DFT results

compound	space group	system	functional	remark	result	measured
ordered AlP0.8Sb0.2	I-4	-	BEEF-vdW	-	calculated minimum direct energy gap 1.885 eV	-
Cd2MnS3	P63mc	+3% biaxial strain in the (11-20) plane, other dimensions held	PBEsol	not the ground state	wavenumber of the lowest-lying optical phonon at the Brillouin zone centre (negative if imaginary) 27.46 1/cm	-
Mo8W2NbTa	P-1	+2.4% biaxial strain in the (100) plane, other dimensions held	r2SCAN+SOC	-	density of states within about 0.4 eV of the Fermi energy 0.479 states/eV per atom	-
SrHOI	P63mc	-	PBEsol	-	calculated minimum direct energy gap 3.504 eV	-
CdCu2GeS2Te2	C2	-	MACE-MPA-0 (machine-learned potential)	-	bulk modulus B0 49 GPa	-
YLaLiNaTe4	P2/m	-	PBEsol	-	formation enthalpy -1.33 eV per atom	-
CrIr3	Pm-3m	-	optB86b-vdW	-	cell volume per atom 13.8 A^3/atom	-
Al2Ga3PAs4	R3m	-	HSE06	-	calculated electronic band gap 1.94 eV	-
SrGaAlTe4	P4/nbm	-	r2SCAN	-	electron band mass 0.22 m0	-
In2Au	Fm-3m	-	r2SCAN	-	room-temperature resistivity 7.9 μΩ·cm	resistivity 6.3 μΩ cm (273 K)
Ta2Hf2CN3	P4mm	-	revTPSS	-	calculated electronic band gap 0.00 eV	-
Cu2GeTe3	Imm2	-1% biaxial strain in the (010) plane	PBEsol	without LO-TO splitting	highest-frequency Γ mode without LO–TO splitting 219 1/cm	-